(100)-oriented Ir2S4Zn surface (No. 227), top layer a half layer of Zn, then 2 S, from the bulk band edges; r2SCAN; IP: 5.31 eV
(110)-oriented Ag2CuPSe4 surface (No. 82), top layer Se, then AgCu, from the bulk band edges; r2SCAN; electron affinity χ: 5.38 eV